Relaxed structures from a DFT study of Cl on C's site at the Si core of the basal 90° Shockley partial in SiC (P63mc)

They can include metastable forms and reference structures, such as a clean host or a free molecule. Learned potentials proposed many of the starting structures, and made any amorphous part.

The defect in the dipole's cell (C447ClSi448, charge +3), relaxed in r2SCAN:
896
Lattice="19.5527 -20.1928 -1.5565 17.7566 20.1928 1.5522 0 0 12.3107" pbc="T T T"
Si 8.975 -2.387 -0.185
C 8.889 -5.505 -0.063
C 17.587 -17.958 -0.013
Si 19.385 -17.334 -0.009
C 19.459 -15.445 -0.01
Si 15.944 -14.788 -0.011
Si 21.249 -14.821 -0.011
C 15.97 -12.903 -0.011
C 21.285 -12.919 -0.013
Si 14.206 -12.269 -0.011
Si 19.513 -12.285 -0.012
Si 24.852 -12.317 -0.021
C 14.203 -10.4 -0.013
C 19.519 -10.394 -0.011
C 24.862 -10.401 -0.016
Si 12.428 -9.787 -0.014
Si 17.74 -9.763 -0.011
Si 23.078 -9.761 -0.013
Si 28.43 -9.787 -0.019
C 12.41 -7.916 -0.019
C 17.717 -7.872 -0.01
C 23.07 -7.845 -0.01
C 28.439 -7.844 -0.011
Si 8.883 -7.352 -0.035
Si 14.168 -7.281 -0.012
Si 30.244 -7.274 -0.034
Si 19.482 -7.242 -0.01
Si 24.843 -7.21 -0.013
C 14.127 -5.405 -0.009
C 19.429 -5.351 -0.008
C 24.819 -5.287 -0.002
C 30.265 -5.318 -0.032
Si 10.643 -4.887 -0.019
Si 5.414 -4.813 -0.022
Si 15.868 -4.748 -0.007
Si 21.186 -4.708 -0.01
Si 32.102 -4.711 -0.017
Si 26.591 -4.636 0.021
C 10.653 -3.056 -0.009
C 5.495 -2.927 -0.019
C 15.769 -2.857 0
C 21.072 -2.812 -0.014
C 32.2 -2.786 -0.031
Si 13.983 -2.254 0.003
Si 3.799 -2.237 0.011
Si 19.246 -2.196 -0.007
Si 24.553 -2.106 -0.006
C 13.781 -0.366 0.027
C 19.047 -0.312 -0.004
C 36.02 -0.299 -0.006
C 26.514 -2.675 0.076
C 4.06 -0.345 0.071
Si 5.94 0.243 0.123
Si 11.988 0.227 0.07
Si 27.172 0.557 0.351
Si 9.406 0.202 1.201
C 8.074 -3.029 1.362
Si 25.047 0.518 1.41
C 8.968 2.095 1.413
C 20.238 -17.977 1.534
C 22.123 -15.464 1.529
C 16.811 -15.426 1.528
Si 23.924 -14.853 1.522
Si 18.592 -14.801 1.527
C 13.326 -12.881 1.528
C 18.624 -12.909 1.527
C 23.954 -12.939 1.521
Si 16.858 -12.276 1.527
Si 22.178 -12.297 1.525
C 11.548 -10.41 1.526
C 16.859 -10.396 1.526
C 22.189 -10.394 1.527
C 27.536 -10.414 1.522
Si 9.771 -9.805 1.523
Si 15.082 -9.773 1.527
Si 20.404 -9.763 1.528
Si 25.75 -9.775 1.525
C 9.764 -7.943 1.511
C 15.06 -7.893 1.525
C 20.386 -7.862 1.529
C 25.744 -7.845 1.529
Si 11.528 -7.323 1.526
Si 16.819 -7.255 1.529
Si 27.52 -7.258 1.534
Si 22.156 -7.23 1.53
C 6.258 -5.457 1.515
C 11.507 -5.464 1.529
C 16.767 -5.371 1.531
C 22.109 -5.333 1.531
C 27.527 -5.294 1.547
Si 29.356 -5.045 1.533
Si 8.031 -4.877 1.457
Si 13.238 -4.786 1.529
Si 18.517 -4.726 1.532
Si 23.869 -4.682 1.533
C 2.896 -2.871 1.541
C 13.165 -2.896 1.541
C 18.404 -2.833 1.534
C 23.749 -2.783 1.536
Cl 29.448 -2.781 1.53
Si 6.377 -2.359 1.526
Si 11.394 -2.311 1.525
Si 16.599 -2.216 1.541
Si 21.9 -2.172 1.533
Si 33.155 -2.145 1.526
C 21.68 -0.291 1.529
C 33.369 -0.265 1.502
Si 19.875 0.332 1.539
Si 29.945 0.386 1.526
Si 35.19 0.351 1.525
C 14.379 2.178 1.549
C 19.719 2.222 1.541
Si 5.188 2.796 1.544
Si 10.752 2.754 1.515
Si 16.148 2.821 1.545
Si 21.458 2.871 1.539
Si 31.869 2.904 1.545
C 5.251 4.698 1.535
C 10.688 4.659 1.53
C 16.066 4.712 1.542
C 21.393 4.75 1.545
C 31.921 4.779 1.544
Si 7.058 5.302 1.508
Si 12.47 5.31 1.539
Si 17.835 5.355 1.542
Si 28.424 5.465 1.548
C 7.077 7.228 1.526
C 12.444 7.224 1.54
C 17.798 7.251 1.543
C 23.118 7.281 1.547
C 28.425 7.322 1.543
Si 10.656 7.84 1.536
Si 16.014 7.866 1.542
Si 21.34 7.888 1.544
Si 26.649 7.92 1.548
C 10.658 9.767 1.54
C 16.008 9.764 1.543
C 21.329 9.765 1.542
C 26.643 9.776 1.538
Si 14.234 10.393 1.543
Si 19.56 10.395 1.543
Si 24.867 10.385 1.54
C 24.866 12.25 1.535
C 14.253 12.308 1.546
C 19.573 12.286 1.544
Si 16.049 12.925 1.546
Si 21.351 12.898 1.542
C 16.1 14.824 1.549
C 21.392 14.78 1.543
Si 17.905 15.449 1.549
Si 27.202 -1.882 1.614
C 11.154 -0.422 1.592
C 1.352 -0.315 1.551
C 16.386 -0.331 1.558
Si 3.164 0.304 1.568
Si 14.563 0.284 1.583
C 3.358 2.195 1.551
C 30.087 2.266 1.559
C 24.916 2.371 1.551
Si 26.657 3.002 1.606
C 26.664 4.846 1.574
Si 23.141 5.406 1.551
C 18.015 17.347 1.556
Si 16.281 18.001 1.551
C 28.162 -0.258 1.732
C 6.748 -0.523 1.758
C 8.279 -0.527 2.471
Si 8.81 -2.358 2.905
Si 8.882 -7.339 3.045
C 8.878 -5.48 3.02
Si 10.617 -4.831 3.049
C 24.384 -0.24 3.011
C 30.851 -0.211 3.048
Si 7.945 2.716 2.971
C 7.955 4.641 3.026
C 17.583 -17.958 3.067
Si 19.38 -17.334 3.071
C 19.456 -15.445 3.067
Si 15.955 -14.772 3.068
Si 21.247 -14.82 3.066
C 15.977 -12.893 3.067
C 21.283 -12.919 3.065
Si 14.209 -12.27 3.068
Si 19.512 -12.285 3.067
Si 24.854 -12.319 3.059
C 14.206 -10.402 3.066
C 19.519 -10.395 3.067
C 24.864 -10.402 3.066
Si 12.43 -9.791 3.064
Si 17.739 -9.765 3.067
Si 23.078 -9.762 3.067
Si 28.43 -9.786 3.067
C 12.416 -7.926 3.059
C 17.716 -7.874 3.068
C 23.07 -7.846 3.069
C 28.438 -7.843 3.075
Si 14.17 -7.282 3.063
Si 30.245 -7.275 3.092
Si 19.481 -7.243 3.069
Si 24.843 -7.211 3.072
C 14.13 -5.406 3.064
C 19.427 -5.353 3.071
C 24.821 -5.29 3.069
C 30.268 -5.319 3.094
Si 5.414 -4.818 3.064
Si 15.868 -4.746 3.07
Si 21.184 -4.71 3.071
Si 32.109 -4.719 3.078
Si 26.592 -4.637 3.086
C 5.5 -2.941 3.072
C 10.575 -2.937 3.056
C 15.765 -2.853 3.078
C 21.065 -2.817 3.073
C 32.221 -2.807 3.091
C 26.508 -2.678 3.107
Si 3.794 -2.247 3.08
Si 13.974 -2.248 3.085
Si 19.243 -2.198 3.075
Si 24.584 -2.115 3.069
C 13.696 -0.366 3.14
C 3.978 -0.349 3.11
C 19.037 -0.314 3.073
C 36.011 -0.298 3.076
Si 5.772 0.24 3.146
Si 0.522 0.327 3.094
Si 17.235 0.313 3.086
Si 22.521 0.368 3.053
Si 32.612 0.399 3.063
C 6.072 2.131 3.067
C 11.661 2.119 3.086
C 17.066 2.205 3.082
C 22.348 2.248 3.081
C 32.722 2.27 3.08
C 27.528 2.379 3.147
Si 2.497 2.833 3.093
Si 13.45 2.78 3.089
Si 18.817 2.846 3.079
Si 24.063 2.93 3.102
Si 34.504 2.887 3.079
Si 29.278 3.01 3.093
C 13.376 4.68 3.08
C 18.738 4.731 3.08
C 24.03 4.796 3.098
C 29.302 4.851 3.08
Si 9.76 5.272 3.065
Si 15.156 5.332 3.082
Si 20.495 5.376 3.082
Si 25.778 5.45 3.107
Si 31.073 5.445 3.082
C 9.758 7.205 3.075
C 15.123 7.237 3.081
C 20.462 7.262 3.082
C 25.769 7.311 3.09
Si 7.977 7.85 3.069
Si 13.336 7.85 3.081
Si 18.683 7.877 3.081
Si 23.992 7.906 3.085
Si 29.31 7.925 3.082
C 13.335 9.763 3.082
C 18.673 9.765 3.082
C 23.983 9.769 3.079
Si 11.558 10.393 3.081
Si 16.902 10.395 3.082
Si 22.212 10.391 3.081
C 11.572 12.329 3.084
C 16.921 12.297 3.084
C 22.218 12.27 3.08
Si 13.377 12.937 3.084
Si 18.707 12.916 3.084
Si 23.992 12.868 3.073
C 18.758 14.807 3.086
C 13.415 14.857 3.085
Si 20.548 15.427 3.084
Si 15.241 15.467 3.087
C 15.337 17.37 3.088
Si 18.927 17.982 3.095
Si 11.817 0.218 3.187
Si 30.627 -1.981 3.398
Si 27.879 0.588 3.461
Si 8.342 0.212 4.293
C 8.06 -3.008 4.496
Si 29.967 0.587 4.502
C 8.797 2.081 4.503
C 20.237 -17.976 4.608
C 22.122 -15.462 4.604
C 16.807 -15.43 4.606
Si 23.923 -14.851 4.597
Si 18.59 -14.804 4.607
C 13.322 -12.885 4.607
C 18.624 -12.911 4.606
C 23.953 -12.938 4.598
Si 16.858 -12.276 4.607
Si 22.178 -12.296 4.603
C 11.549 -10.409 4.603
C 16.858 -10.396 4.607
C 22.189 -10.394 4.605
C 27.537 -10.413 4.602
Si 9.772 -9.805 4.598
Si 15.082 -9.771 4.605
Si 20.405 -9.762 4.606
Si 25.757 -9.762 4.604
C 9.764 -7.945 4.584
C 15.059 -7.89 4.604
C 20.388 -7.86 4.607
C 25.758 -7.828 4.607
Si 11.526 -7.321 4.589
Si 16.818 -7.255 4.606
Si 22.159 -7.227 4.609
Si 27.537 -7.191 4.616
C 6.259 -5.463 4.597
C 11.506 -5.458 4.582
C 16.766 -5.371 4.609
C 22.116 -5.328 4.609
C 27.531 -5.229 4.622
Si 8.023 -4.868 4.556
Si 13.245 -4.798 4.603
Si 18.516 -4.726 4.61
Si 23.882 -4.676 4.614
Si 29.337 -4.623 4.62
C 2.898 -2.866 4.62
C 13.179 -2.918 4.613
C 18.402 -2.834 4.614
C 23.777 -2.773 4.616
C 29.356 -2.627 4.614
Si 11.413 -2.365 4.626
Si 6.381 -2.299 4.608
Si 16.6 -2.216 4.617
Si 21.913 -2.171 4.61
Si 33.192 -2.164 4.644
C 1.367 -0.316 4.641
C 16.399 -0.331 4.624
C 21.68 -0.293 4.583
C 33.38 -0.276 4.613
Si 14.589 0.286 4.64
Si 19.874 0.331 4.604
Si 35.187 0.35 4.622
Si 25.099 0.398 4.604
C 3.373 2.19 4.635
C 14.395 2.18 4.623
C 19.715 2.221 4.616
C 24.956 2.285 4.632
C 30.145 2.412 4.626
Si 10.683 2.681 4.599
Si 5.208 2.781 4.628
Si 16.156 2.824 4.621
Si 21.452 2.87 4.618
Si 31.902 2.956 4.623
C 10.655 4.618 4.61
C 5.258 4.687 4.615
C 16.07 4.714 4.619
C 21.391 4.751 4.621
C 26.662 4.834 4.648
C 31.943 4.816 4.62
Si 7.066 5.289 4.588
Si 12.452 5.29 4.616
Si 17.837 5.356 4.62
Si 23.136 5.418 4.626
Si 28.424 5.455 4.631
C 7.08 7.22 4.605
C 12.436 7.213 4.618
C 17.799 7.252 4.62
C 23.114 7.289 4.623
C 28.426 7.317 4.622
Si 10.653 7.841 4.615
Si 16.015 7.866 4.62
Si 21.338 7.891 4.621
Si 26.65 7.919 4.626
C 10.658 9.768 4.62
C 16.008 9.765 4.621
C 21.328 9.766 4.62
C 26.643 9.774 4.616
Si 14.234 10.395 4.621
Si 19.559 10.395 4.621
Si 24.868 10.386 4.617
C 14.253 12.311 4.623
C 19.573 12.286 4.622
C 24.867 12.254 4.612
Si 16.05 12.925 4.623
Si 21.35 12.897 4.62
C 16.1 14.825 4.624
C 21.391 14.778 4.621
Si 17.905 15.45 4.626
C 18.014 17.35 4.631
Si 16.277 18.001 4.63
Si 27.35 -2.033 4.691
C 6.596 -0.403 4.688
Si 3.191 0.299 4.667
Si 26.662 2.983 4.678
C 11.023 -0.535 4.835
C 26.889 -0.22 4.796
C 9.483 -0.555 5.513
Si 8.975 -2.387 5.97
C 17.586 -17.961 6.142
Si 19.382 -17.336 6.147
C 19.458 -15.446 6.145
Si 15.944 -14.787 6.145
Si 21.248 -14.822 6.144
C 15.97 -12.902 6.144
C 21.284 -12.919 6.143
Si 14.207 -12.268 6.144
Si 19.513 -12.285 6.144
Si 24.853 -12.314 6.136
C 14.203 -10.399 6.143
C 19.519 -10.394 6.144
C 24.864 -10.397 6.142
Si 12.427 -9.787 6.142
Si 17.74 -9.763 6.145
Si 23.08 -9.758 6.144
Si 28.432 -9.771 6.14
C 12.409 -7.916 6.136
C 17.717 -7.872 6.145
C 23.074 -7.844 6.146
C 28.441 -7.828 6.146
Si 8.883 -7.352 6.12
Si 14.167 -7.281 6.143
Si 19.482 -7.242 6.146
Si 24.85 -7.203 6.149
Si 30.235 -7.219 6.143
C 8.889 -5.505 6.092
C 14.126 -5.406 6.146
C 19.43 -5.351 6.148
C 30.264 -5.288 6.133
Si 10.643 -4.887 6.136
Si 5.414 -4.813 6.134
Si 15.868 -4.748 6.149
Si 21.187 -4.708 6.149
Si 32.092 -4.695 6.147
C 10.653 -3.056 6.146
C 5.495 -2.927 6.136
C 21.071 -2.812 6.149
C 32.176 -2.78 6.143
C 24.226 -0.26 6.104
C 30.649 -0.209 6.084
Si 22.474 0.356 6.13
Si 32.517 0.389 6.131
C 11.688 2.121 6.141
Si 7.956 2.72 6.09
C 7.959 4.644 6.126
Si 9.76 5.276 6.145
Si 7.977 7.852 6.148
C 24.826 -5.284 6.152
Si 26.606 -4.618 6.192
C 15.768 -2.857 6.156
C 26.561 -2.681 6.249
Si 13.982 -2.254 6.158
Si 3.8 -2.238 6.166
Si 19.247 -2.197 6.152
Si 24.615 -2.109 6.173
Si 30.395 -2.098 6.171
C 13.781 -0.366 6.182
C 4.061 -0.345 6.226
C 19.047 -0.312 6.154
C 36.024 -0.301 6.152
Si 11.988 0.227 6.226
Si 0.517 0.328 6.169
Si 17.23 0.312 6.167
C 6.102 2.14 6.183
C 17.064 2.204 6.162
C 22.342 2.247 6.151
C 32.704 2.264 6.157
C 27.516 2.358 6.227
Si 2.494 2.836 6.167
Si 13.463 2.792 6.153
Si 18.817 2.843 6.159
Si 24.057 2.94 6.155
Si 34.494 2.879 6.16
Si 29.265 2.968 6.182
C 13.381 4.687 6.155
C 18.739 4.729 6.159
C 24.026 4.803 6.158
C 29.293 4.828 6.17
Si 15.159 5.335 6.156
Si 20.496 5.375 6.161
Si 25.778 5.449 6.18
Si 31.065 5.437 6.161
C 9.759 7.208 6.152
C 15.124 7.239 6.158
C 20.463 7.262 6.16
C 25.769 7.31 6.167
Si 13.337 7.85 6.156
Si 18.683 7.877 6.16
Si 23.992 7.906 6.162
Si 29.31 7.927 6.159
C 13.336 9.762 6.158
C 18.673 9.765 6.16
C 23.983 9.769 6.157
Si 11.56 10.393 6.164
Si 16.902 10.396 6.16
Si 22.212 10.39 6.158
C 11.581 12.319 6.173
C 16.92 12.298 6.161
C 22.218 12.269 6.157
Si 13.38 12.936 6.167
Si 18.706 12.916 6.161
Si 23.993 12.866 6.152
C 13.42 14.845 6.169
C 18.758 14.809 6.164
Si 20.548 15.43 6.163
Si 15.243 15.459 6.168
C 15.363 17.36 6.173
Si 18.928 17.982 6.175
Si 5.94 0.243 6.278
Si 27.161 0.551 6.533
Si 9.406 0.202 7.356
C 8.074 -3.029 7.518
Si 8.031 -4.877 7.612
Si 25.067 0.54 7.559
C 8.968 2.095 7.568
C 20.239 -17.977 7.688
C 22.123 -15.464 7.684
C 16.809 -15.428 7.682
Si 23.924 -14.852 7.677
Si 18.59 -14.803 7.682
C 13.326 -12.878 7.683
C 18.624 -12.91 7.682
C 23.954 -12.938 7.676
Si 16.858 -12.276 7.682
Si 22.179 -12.296 7.681
C 11.548 -10.409 7.682
C 16.859 -10.396 7.682
C 22.19 -10.393 7.682
C 27.539 -10.408 7.678
Si 9.771 -9.805 7.679
Si 15.082 -9.773 7.682
Si 20.405 -9.762 7.683
Si 25.758 -9.76 7.68
C 9.763 -7.943 7.666
C 15.06 -7.892 7.681
C 20.388 -7.861 7.685
C 25.76 -7.83 7.685
Si 11.527 -7.323 7.681
Si 16.819 -7.255 7.684
Si 22.16 -7.228 7.685
Si 27.542 -7.195 7.69
C 6.258 -5.457 7.671
C 11.507 -5.464 7.684
C 16.767 -5.371 7.687
C 22.114 -5.33 7.687
C 27.555 -5.264 7.702
Si 13.238 -4.786 7.685
Si 18.516 -4.726 7.687
Si 23.879 -4.677 7.689
Si 29.38 -4.667 7.687
C 2.898 -2.872 7.697
C 13.165 -2.896 7.697
C 18.402 -2.833 7.69
C 23.767 -2.782 7.693
C 29.449 -2.762 7.686
Si 6.377 -2.359 7.681
Si 11.394 -2.311 7.681
Si 16.598 -2.216 7.697
Si 21.918 -2.172 7.689
Si 33.148 -2.164 7.681
C 11.154 -0.422 7.747
C 1.354 -0.316 7.706
C 16.385 -0.331 7.713
C 21.685 -0.292 7.685
C 33.373 -0.276 7.656
Si 3.164 0.304 7.723
Si 14.563 0.284 7.738
Si 19.879 0.331 7.695
Si 35.182 0.346 7.68
Si 29.926 0.416 7.678
C 3.359 2.195 7.706
C 14.379 2.178 7.705
C 19.72 2.221 7.697
C 30.085 2.297 7.714
C 24.909 2.387 7.706
Si 5.189 2.796 7.699
Si 10.752 2.754 7.67
Si 16.148 2.821 7.701
Si 21.46 2.869 7.695
Si 31.864 2.908 7.7
C 5.251 4.698 7.691
C 10.688 4.659 7.686
C 16.066 4.713 7.697
C 21.394 4.75 7.7
C 31.922 4.785 7.699
C 26.664 4.85 7.728
Si 7.058 5.303 7.664
Si 12.469 5.311 7.694
Si 17.835 5.355 7.698
Si 23.142 5.408 7.706
Si 28.423 5.471 7.704
C 7.077 7.229 7.683
C 12.444 7.225 7.696
C 17.798 7.251 7.698
C 23.118 7.283 7.702
C 28.425 7.327 7.698
Si 10.655 7.844 7.694
Si 16.014 7.866 7.698
Si 21.34 7.888 7.699
Si 26.649 7.921 7.703
C 10.657 9.769 7.698
C 16.008 9.764 7.699
C 21.329 9.765 7.697
C 26.643 9.778 7.693
Si 14.234 10.394 7.7
Si 19.56 10.395 7.698
Si 24.866 10.385 7.695
C 14.255 12.307 7.703
C 19.573 12.286 7.699
C 24.865 12.25 7.69
Si 16.049 12.924 7.702
Si 21.351 12.898 7.697
C 16.101 14.822 7.705
C 21.392 14.78 7.698
Si 17.905 15.448 7.705
C 18.019 17.345 7.712
Si 16.286 17.999 7.714
Si 27.651 -2.082 7.764
Si 26.655 3.004 7.756
C 6.748 -0.523 7.913
C 28.159 -0.236 7.891
C 8.279 -0.527 8.627
Si 8.81 -2.359 9.061
Si 7.945 2.716 9.126
C 17.583 -17.958 9.22
Si 19.38 -17.334 9.224
C 19.456 -15.445 9.222
Si 15.955 -14.772 9.222
Si 21.247 -14.82 9.221
C 15.977 -12.894 9.222
C 21.283 -12.919 9.22
Si 14.209 -12.271 9.224
Si 19.512 -12.285 9.221
Si 24.855 -12.316 9.213
C 14.205 -10.403 9.222
C 19.519 -10.394 9.222
C 24.866 -10.398 9.219
Si 12.43 -9.791 9.22
Si 17.739 -9.765 9.222
Si 23.081 -9.759 9.221
Si 28.432 -9.77 9.219
C 12.416 -7.926 9.215
C 17.716 -7.874 9.223
C 23.074 -7.844 9.223
C 28.441 -7.828 9.229
Si 8.882 -7.339 9.2
Si 14.17 -7.282 9.218
Si 19.482 -7.242 9.223
Si 24.851 -7.204 9.222
Si 30.235 -7.219 9.225
C 8.878 -5.48 9.175
C 14.129 -5.406 9.219
C 19.428 -5.353 9.226
C 24.829 -5.287 9.225
C 30.266 -5.289 9.239
Si 5.414 -4.818 9.22
Si 10.617 -4.831 9.204
Si 15.867 -4.746 9.226
Si 21.186 -4.71 9.224
Si 32.099 -4.702 9.225
Si 26.61 -4.621 9.227
C 5.501 -2.941 9.228
C 10.575 -2.937 9.211
C 15.764 -2.853 9.233
C 21.066 -2.817 9.223
C 32.197 -2.799 9.228
C 26.569 -2.685 9.237
Si 3.795 -2.247 9.236
Si 13.973 -2.248 9.24
Si 19.245 -2.198 9.228
Si 24.66 -2.114 9.197
Si 30.438 -2.1 9.173
C 19.038 -0.315 9.227
C 36.014 -0.299 9.229
C 24.405 -0.237 9.155
C 30.83 -0.24 9.164
Si 0.522 0.326 9.248
Si 17.236 0.312 9.24
Si 22.536 0.366 9.203
Si 32.581 0.378 9.201
C 6.072 2.131 9.222
C 11.661 2.119 9.241
C 17.066 2.205 9.237
C 22.35 2.248 9.236
C 32.716 2.262 9.231
Si 2.497 2.833 9.248
Si 13.45 2.78 9.245
Si 18.818 2.846 9.233
Si 34.497 2.881 9.231
Si 29.274 3.02 9.244
C 7.955 4.641 9.181
C 13.376 4.681 9.235
C 18.739 4.731 9.236
C 29.3 4.86 9.237
Si 9.759 5.273 9.22
Si 15.155 5.333 9.237
Si 20.496 5.376 9.237
Si 31.072 5.448 9.236
C 9.757 7.206 9.23
C 15.122 7.239 9.237
C 20.463 7.262 9.238
C 25.769 7.312 9.246
Si 7.978 7.856 9.224
Si 13.334 7.854 9.237
Si 18.683 7.877 9.237
Si 23.992 7.906 9.241
Si 29.31 7.925 9.238
C 13.332 9.766 9.238
C 18.673 9.765 9.237
C 23.983 9.77 9.235
Si 11.556 10.408 9.236
Si 16.903 10.395 9.238
Si 22.212 10.391 9.236
C 11.57 12.343 9.24
C 16.922 12.296 9.239
C 22.217 12.27 9.235
Si 13.373 12.943 9.239
Si 18.707 12.915 9.239
Si 23.992 12.869 9.229
C 18.758 14.807 9.242
C 13.416 14.852 9.24
Si 20.548 15.427 9.24
Si 15.236 15.465 9.242
C 15.343 17.367 9.243
Si 18.93 17.981 9.25
C 13.695 -0.366 9.295
C 3.978 -0.349 9.266
Si 5.773 0.24 9.301
Si 11.817 0.218 9.342
C 27.525 2.385 9.302
Si 24.061 2.936 9.254
C 24.029 4.801 9.256
Si 25.778 5.451 9.262
Si 27.867 0.582 9.587
Si 8.342 0.212 10.448
Si 29.968 0.585 10.594
C 9.765 -7.945 10.739
Si 11.526 -7.321 10.744
C 11.505 -5.458 10.737
Si 8.023 -4.868 10.711
C 8.06 -3.008 10.651
C 23.784 -2.77 10.742
C 29.352 -2.63 10.745
Si 33.192 -2.163 10.729
C 21.682 -0.292 10.733
Si 25.099 0.399 10.748
C 8.797 2.081 10.658
Si 7.066 5.29 10.742
C 20.237 -17.975 10.762
C 22.122 -15.462 10.759
C 16.809 -15.428 10.761
Si 23.923 -14.851 10.751
Si 18.591 -14.802 10.762
C 13.322 -12.889 10.763
C 18.624 -12.91 10.761
C 23.954 -12.938 10.751
Si 16.858 -12.276 10.762
Si 22.178 -12.296 10.757
C 11.549 -10.41 10.759
C 16.858 -10.396 10.762
C 22.189 -10.393 10.759
C 27.537 -10.413 10.753
Si 9.772 -9.806 10.754
Si 15.082 -9.771 10.76
Si 20.405 -9.761 10.76
Si 25.757 -9.763 10.757
C 15.059 -7.89 10.759
C 20.389 -7.86 10.762
C 25.758 -7.829 10.763
Si 16.818 -7.255 10.761
Si 22.16 -7.227 10.761
Si 27.537 -7.192 10.765
C 6.259 -5.463 10.752
C 16.767 -5.371 10.764
C 22.117 -5.327 10.763
C 27.532 -5.231 10.784
Si 13.245 -4.797 10.758
Si 18.516 -4.726 10.765
Si 23.884 -4.674 10.756
Si 29.337 -4.624 10.752
C 2.898 -2.866 10.777
C 13.179 -2.918 10.768
C 18.402 -2.834 10.767
Si 11.413 -2.365 10.781
Si 6.381 -2.299 10.764
Si 16.6 -2.216 10.771
Si 21.916 -2.17 10.752
Si 27.352 -2.036 10.818
C 6.596 -0.403 10.843
C 1.367 -0.316 10.796
C 16.399 -0.331 10.778
C 33.379 -0.275 10.756
Si 3.191 0.299 10.823
Si 14.589 0.286 10.795
Si 19.875 0.331 10.756
Si 35.187 0.35 10.768
C 3.373 2.19 10.79
C 14.395 2.18 10.778
C 19.715 2.221 10.772
C 24.955 2.286 10.787
C 30.145 2.409 10.773
Si 10.683 2.681 10.754
Si 5.209 2.781 10.783
Si 16.156 2.824 10.775
Si 21.453 2.87 10.771
Si 26.66 2.984 10.827
Si 31.901 2.956 10.768
C 10.655 4.618 10.765
C 5.258 4.688 10.77
C 16.07 4.714 10.774
C 21.391 4.751 10.776
C 26.662 4.834 10.806
C 31.943 4.816 10.774
Si 12.452 5.291 10.771
Si 17.837 5.357 10.775
Si 23.136 5.418 10.783
Si 28.424 5.455 10.788
C 7.08 7.221 10.759
C 12.436 7.214 10.773
C 17.799 7.252 10.775
C 23.114 7.289 10.78
C 28.426 7.316 10.78
Si 10.653 7.844 10.768
Si 16.015 7.867 10.775
Si 21.338 7.891 10.777
Si 26.65 7.919 10.782
C 10.657 9.77 10.772
C 16.008 9.765 10.776
C 21.328 9.766 10.775
C 26.643 9.774 10.771
Si 14.235 10.397 10.775
Si 19.559 10.395 10.776
Si 24.868 10.386 10.772
C 14.254 12.31 10.776
C 19.573 12.286 10.777
C 24.867 12.254 10.767
Si 16.049 12.925 10.777
Si 21.35 12.897 10.775
C 16.1 14.823 10.779
C 21.391 14.778 10.777
Si 17.905 15.449 10.781
C 18.018 17.349 10.786
Si 16.282 17.999 10.779
C 11.023 -0.535 10.991
C 26.892 -0.221 10.951
C 9.483 -0.555 11.668
Si 30.593 -1.975 11.947
C 30.676 -0.176 12.208
Si 7.956 2.72 12.245
C 24.217 -0.256 12.253
Si 0.517 0.328 12.323
Si 17.23 0.312 12.321
Si 22.464 0.36 12.282
Si 32.55 0.411 12.273
C 6.102 2.14 12.339
C 11.688 2.121 12.297
C 17.063 2.204 12.317
C 22.34 2.248 12.308
C 32.71 2.273 12.308
Si 2.495 2.836 12.322
Si 13.463 2.792 12.308
Si 18.817 2.843 12.313
Si 24.057 2.936 12.309
Si 34.5 2.884 12.312
Si 29.27 2.954 12.331
C 7.959 4.644 12.28
C 13.381 4.687 12.31
C 18.738 4.729 12.314
C 24.027 4.799 12.316
C 29.294 4.816 12.327
Si 9.76 5.276 12.299
Si 15.159 5.335 12.311
Si 20.496 5.375 12.315
Si 25.778 5.448 12.336
Si 31.065 5.433 12.315
C 9.759 7.208 12.306
C 15.124 7.239 12.313
C 20.462 7.262 12.316
C 25.768 7.309 12.323
Si 7.977 7.852 12.3
Si 13.337 7.85 12.31
Si 18.682 7.877 12.315
Si 23.992 7.906 12.318
Si 29.31 7.926 12.315
C 13.336 9.762 12.312
C 18.673 9.765 12.315
C 23.983 9.769 12.312
Si 11.56 10.393 12.308
Si 16.902 10.396 12.315
Si 22.212 10.39 12.314
C 11.581 12.32 12.307
C 16.92 12.298 12.317
C 22.218 12.269 12.313
Si 13.38 12.936 12.315
Si 18.706 12.916 12.317
Si 23.993 12.866 12.308
C 13.42 14.846 12.32
C 18.757 14.809 12.319
Si 20.548 15.43 12.318
Si 15.243 15.459 12.319
C 15.362 17.361 12.32
Si 18.928 17.982 12.33
C 27.512 2.356 12.385
